Calculated properties

Formula; Symmetry; System; Functional; Remark; Result
Ba3In4O9; R32; electrons; HSE06 + spin-orbit coupling; -; "thermopower S with 1e+18 carriers/cm³ at 600 K -419 μV/K; thermopower S with 1e+19 carriers/cm³ at 600 K -227 μV/K; thermopower S with 1e+20 carriers/cm³ at 600 K -78 μV/K"
alpha-VNaO3; -; negative charge carriers (e⁻); r2SCAN + spin-orbit coupling; The electrons are so heavy that they may hop rather than move in bands, which the calculation assumes; "thermopower S with 1e+18 carriers/cm³ at 600 K -892 μV/K; thermopower S with 1e+19 carriers/cm³ at 600 K -694 μV/K; thermopower S with 1e+20 carriers/cm³ at 600 K -495 μV/K; thermopower S with 1e+21 carriers/cm³ at 600 K -295 μV/K"
orthorhombic RuAsP; Pmn21, orthorhombic; negative charge carriers (e⁻); HSE06 + spin-orbit coupling; -; "thermopower S with 1e+18 carriers/cm³ at 600 K -601 μV/K; thermopower S with 1e+19 carriers/cm³ at 600 K -403 μV/K; thermopower S with 1e+20 carriers/cm³ at 600 K -214 μV/K; thermopower S with 1e+21 carriers/cm³ at 600 K -72 μV/K"
LaPdBi; F-43m; holes; r2SCAN + spin-orbit coupling; The undoped crystal's own electrons and holes change the coefficient by 10 μV/K or more up to 10¹⁸ per cm³ at 300 K, up to 10¹⁹ at 600 K and up to 10²⁰ at 900 K, and the second set's often at heavier doping and lower temperature too. Those values, of which some even have their sign reversed, hang on the gap, and on giving electrons and holes the same relaxation time. HSE06 gives these bands a gap of 0.24 eV; "thermopower S with 1e+18 carriers/cm³ at 600 K 27 μV/K; thermopower S with 1e+19 carriers/cm³ at 600 K 95 μV/K; thermopower S with 1e+20 carriers/cm³ at 600 K 108 μV/K"
SrCd2As2; P-3m1; holes; r2SCAN + spin-orbit coupling; The undoped crystal's own electrons and holes change the coefficient by 10 μV/K or more up to 10¹⁸ per cm³ at 900 K, and the second set's often at heavier doping and lower temperature too. Those values hang on the gap, and on giving electrons and holes the same relaxation time. r2SCAN usually makes a gap too narrow. HSE06 gives these bands a gap of 0.84 eV; "thermopower S with 1e+18 carriers/cm³ at 600 K 520 μV/K; thermopower S with 1e+19 carriers/cm³ at 600 K 332 μV/K; thermopower S with 1e+20 carriers/cm³ at 600 K 172 μV/K; thermopower S with 1e+21 carriers/cm³ at 600 K 68 μV/K"
monoclinic CdK2P2O7; C2/c, monoclinic; negative charge carriers (e⁻); HSE06 + spin-orbit coupling; -; "thermopower S with 1e+18 carriers/cm³ at 600 K -497 μV/K; thermopower S with 1e+19 carriers/cm³ at 600 K -302 μV/K; thermopower S with 1e+20 carriers/cm³ at 600 K -127 μV/K"
2H-InCuO2; -; negative charge carriers (e⁻); r2SCAN + spin-orbit coupling; The undoped crystal's own electrons and holes change the coefficient by 10 μV/K or more up to 10¹⁸ per cm³ at 600 K and up to 10¹⁹ at 900 K, and the second set's often at heavier doping and lower temperature too. Those values hang on the gap, and on giving electrons and holes the same relaxation time. r2SCAN usually makes a gap too narrow. HSE06 gives these bands a gap of 1.68 eV; "thermopower S with 1e+18 carriers/cm³ at 600 K -452 μV/K; thermopower S with 1e+19 carriers/cm³ at 600 K -301 μV/K; thermopower S with 1e+20 carriers/cm³ at 600 K -130 μV/K"
β-Zn2P2O7; C2/m, monoclinic; negative charge carriers (e⁻); HSE06 + spin-orbit coupling; -; "thermopower S with 1e+18 carriers/cm³ at 600 K -475 μV/K; thermopower S with 1e+19 carriers/cm³ at 600 K -280 μV/K; thermopower S with 1e+20 carriers/cm³ at 600 K -111 μV/K"
orthorhombic SnCaSr; Pnma, orthorhombic; negative charge carriers (e⁻); HSE06 + spin-orbit coupling; -; "thermopower S with 1e+18 carriers/cm³ at 600 K -489 μV/K; thermopower S with 1e+19 carriers/cm³ at 600 K -303 μV/K; thermopower S with 1e+20 carriers/cm³ at 600 K -163 μV/K; thermopower S with 1e+21 carriers/cm³ at 600 K -76 μV/K"
orthorhombic TaCuRb2S4; Fddd, orthorhombic; negative charge carriers (e⁻); r2SCAN + spin-orbit coupling; -; "thermopower S with 1e+18 carriers/cm³ at 600 K -731 μV/K; thermopower S with 1e+19 carriers/cm³ at 600 K -532 μV/K; thermopower S with 1e+20 carriers/cm³ at 600 K -333 μV/K; thermopower S with 1e+21 carriers/cm³ at 600 K -130 μV/K"
tetragonal CaB2C2; I4/mcm, tetragonal; p-type carriers; HSE06 + spin-orbit coupling; -; "thermopower S with 1e+18 carriers/cm³ at 600 K 664 μV/K; thermopower S with 1e+19 carriers/cm³ at 600 K 466 μV/K; thermopower S with 1e+20 carriers/cm³ at 600 K 274 μV/K; thermopower S with 1e+21 carriers/cm³ at 600 K 121 μV/K"
CuZn2AlSe4; I-42m; holes; r2SCAN + spin-orbit coupling; -; "thermopower S with 1e+18 carriers/cm³ at 600 K 683 μV/K; thermopower S with 1e+19 carriers/cm³ at 600 K 486 μV/K; thermopower S with 1e+20 carriers/cm³ at 600 K 299 μV/K; thermopower S with 1e+21 carriers/cm³ at 600 K 150 μV/K"
vendidaite (Al2(SO4)(OH)3Cl·6H2O); -; negative charge carriers (e⁻); r2SCAN + spin-orbit coupling; -; "thermopower S with 1e+18 carriers/cm³ at 600 K -495 μV/K; thermopower S with 1e+19 carriers/cm³ at 600 K -299 μV/K; thermopower S with 1e+20 carriers/cm³ at 600 K -126 μV/K"
monoclinic SbAsO4; P21/m, monoclinic; negative charge carriers (e⁻); HSE06 + spin-orbit coupling; -; "thermopower S with 1e+18 carriers/cm³ at 600 K -712 μV/K; thermopower S with 1e+19 carriers/cm³ at 600 K -514 μV/K; thermopower S with 1e+20 carriers/cm³ at 600 K -319 μV/K; thermopower S with 1e+21 carriers/cm³ at 600 K -145 μV/K"
double perovskite BiNaCs2F6; -; p-type carriers; r2SCAN + spin-orbit coupling; The holes are so heavy that they may hop rather than move in bands, which the calculation assumes; "thermopower S with 1e+18 carriers/cm³ at 600 K 827 μV/K; thermopower S with 1e+19 carriers/cm³ at 600 K 629 μV/K; thermopower S with 1e+20 carriers/cm³ at 600 K 430 μV/K; thermopower S with 1e+21 carriers/cm³ at 600 K 227 μV/K"
Y2CF2; P-3m1; electrons; HSE06 + spin-orbit coupling; -; "thermopower S with 1e+18 carriers/cm³ at 600 K -626 μV/K; thermopower S with 1e+19 carriers/cm³ at 600 K -429 μV/K; thermopower S with 1e+20 carriers/cm³ at 600 K -236 μV/K; thermopower S with 1e+21 carriers/cm³ at 600 K -84 μV/K"
tetragonal HfCu4S4; I-42m, tetragonal; negative charge carriers (e⁻); HSE06 + spin-orbit coupling; -; "thermopower S with 1e+18 carriers/cm³ at 600 K -608 μV/K; thermopower S with 1e+19 carriers/cm³ at 600 K -411 μV/K; thermopower S with 1e+20 carriers/cm³ at 600 K -222 μV/K; thermopower S with 1e+21 carriers/cm³ at 600 K -86 μV/K"
pyrite-type SnO2; -; p-type carriers; r2SCAN + spin-orbit coupling; -; "thermopower S with 1e+18 carriers/cm³ at 600 K 873 μV/K; thermopower S with 1e+19 carriers/cm³ at 600 K 675 μV/K; thermopower S with 1e+20 carriers/cm³ at 600 K 476 μV/K; thermopower S with 1e+21 carriers/cm³ at 600 K 278 μV/K"
orthorhombic SnSCNF; Pnma, orthorhombic; negative charge carriers (e⁻); r2SCAN + spin-orbit coupling; -; "thermopower S with 1e+18 carriers/cm³ at 600 K -696 μV/K; thermopower S with 1e+19 carriers/cm³ at 600 K -498 μV/K; thermopower S with 1e+20 carriers/cm³ at 600 K -299 μV/K; thermopower S with 1e+21 carriers/cm³ at 600 K -108 μV/K"
monoclinic TcO3F; P21/c, monoclinic; negative charge carriers (e⁻); r2SCAN + spin-orbit coupling; -; "thermopower S with 1e+18 carriers/cm³ at 600 K -785 μV/K; thermopower S with 1e+19 carriers/cm³ at 600 K -587 μV/K; thermopower S with 1e+20 carriers/cm³ at 600 K -389 μV/K; thermopower S with 1e+21 carriers/cm³ at 600 K -195 μV/K"
monoclinic Sc2Se3; C2/m, monoclinic; negative charge carriers (e⁻); r2SCAN + spin-orbit coupling; The undoped crystal's own electrons and holes change the coefficient by 10 μV/K or more up to 10¹⁸ per cm³ at 900 K, and the second set's often at heavier doping and lower temperature too. Those values hang on the gap, and on giving electrons and holes the same relaxation time. r2SCAN usually makes a gap too narrow. HSE06 gives these bands a gap of 1.24 eV; "thermopower S with 1e+18 carriers/cm³ at 600 K -608 μV/K; thermopower S with 1e+19 carriers/cm³ at 600 K -412 μV/K; thermopower S with 1e+20 carriers/cm³ at 600 K -222 μV/K; thermopower S with 1e+21 carriers/cm³ at 600 K -68 μV/K"
CsSb(PO4)2; P-3; holes; HSE06 + spin-orbit coupling; -; "thermopower S with 1e+18 carriers/cm³ at 600 K 811 μV/K; thermopower S with 1e+19 carriers/cm³ at 600 K 613 μV/K; thermopower S with 1e+20 carriers/cm³ at 600 K 414 μV/K; thermopower S with 1e+21 carriers/cm³ at 600 K 218 μV/K"
triclinic ScPSe2S2; P-1, triclinic; negative charge carriers (e⁻); r2SCAN + spin-orbit coupling; -; "thermopower S with 1e+18 carriers/cm³ at 600 K -627 μV/K; thermopower S with 1e+19 carriers/cm³ at 600 K -429 μV/K; thermopower S with 1e+20 carriers/cm³ at 600 K -233 μV/K; thermopower S with 1e+21 carriers/cm³ at 600 K -64 μV/K"
NaSr3BiO6; R-3c; holes; r2SCAN + spin-orbit coupling; -; "thermopower S with 1e+18 carriers/cm³ at 600 K 803 μV/K; thermopower S with 1e+19 carriers/cm³ at 600 K 605 μV/K; thermopower S with 1e+20 carriers/cm³ at 600 K 407 μV/K; thermopower S with 1e+21 carriers/cm³ at 600 K 212 μV/K"
monoclinic La3ONS2; C2/m, monoclinic; negative charge carriers (e⁻); HSE06 + spin-orbit coupling; -; "thermopower S with 1e+18 carriers/cm³ at 600 K -626 μV/K; thermopower S with 1e+19 carriers/cm³ at 600 K -428 μV/K; thermopower S with 1e+20 carriers/cm³ at 600 K -237 μV/K; thermopower S with 1e+21 carriers/cm³ at 600 K -87 μV/K"
TmBi2O4I; P4/mmm; holes; HSE06; -; "thermopower S with 1e+18 carriers/cm³ at 600 K 665 μV/K; thermopower S with 1e+19 carriers/cm³ at 600 K 467 μV/K; thermopower S with 1e+20 carriers/cm³ at 600 K 270 μV/K; thermopower S with 1e+21 carriers/cm³ at 600 K 97 μV/K"
Mg2HfTiN4; P2/m; holes; r2SCAN + spin-orbit coupling; The undoped crystal's own electrons and holes change the coefficient by 10 μV/K or more up to 10¹⁸ per cm³ at 900 K, and the second set's often at heavier doping and lower temperature too. Those values hang on the gap, and on giving electrons and holes the same relaxation time. r2SCAN usually makes a gap too narrow. HSE06 gives these bands a gap of 1.54 eV; "thermopower S with 1e+18 carriers/cm³ at 600 K 624 μV/K; thermopower S with 1e+19 carriers/cm³ at 600 K 429 μV/K; thermopower S with 1e+20 carriers/cm³ at 600 K 250 μV/K; thermopower S with 1e+21 carriers/cm³ at 600 K 122 μV/K"
hexagonal ScK3Si2O7; P63/mmc, hexagonal; p-type carriers; HSE06 + spin-orbit coupling; -; "thermopower S with 1e+18 carriers/cm³ at 600 K 694 μV/K; thermopower S with 1e+19 carriers/cm³ at 600 K 496 μV/K; thermopower S with 1e+20 carriers/cm³ at 600 K 299 μV/K; thermopower S with 1e+21 carriers/cm³ at 600 K 127 μV/K"
Sr3Ga3Ge2TaO14; P321; electrons; HSE06 + spin-orbit coupling; -; "thermopower S with 1e+18 carriers/cm³ at 600 K -484 μV/K; thermopower S with 1e+19 carriers/cm³ at 600 K -289 μV/K; thermopower S with 1e+20 carriers/cm³ at 600 K -118 μV/K"
Pb2Te3; C2/c; electrons; HSE06 + spin-orbit coupling; -; "thermopower S with 1e+18 carriers/cm³ at 600 K -244 μV/K; thermopower S with 1e+19 carriers/cm³ at 600 K -338 μV/K; thermopower S with 1e+20 carriers/cm³ at 600 K -168 μV/K; thermopower S with 1e+21 carriers/cm³ at 600 K -59 μV/K"
cubic Sr3B2N4; Pm-3m, cubic; p-type carriers; HSE06 + spin-orbit coupling; -; "thermopower S with 1e+18 carriers/cm³ at 600 K 660 μV/K; thermopower S with 1e+19 carriers/cm³ at 600 K 462 μV/K; thermopower S with 1e+20 carriers/cm³ at 600 K 268 μV/K; thermopower S with 1e+21 carriers/cm³ at 600 K 101 μV/K"
monoclinic GaCaSbO5; C2/c, monoclinic; negative charge carriers (e⁻); r2SCAN + spin-orbit coupling; -; "thermopower S with 1e+18 carriers/cm³ at 600 K -452 μV/K; thermopower S with 1e+19 carriers/cm³ at 600 K -259 μV/K; thermopower S with 1e+20 carriers/cm³ at 600 K -97 μV/K"